First-principles data

rhombohedral Ga₄CuNi₂Y(11-20) surface (R-3m, #166), 8.1 Å film; DFT-LDA (remark: doubtful: it includes the strain energy of another functional's geometry); surface formation energy: 1.46 J m-2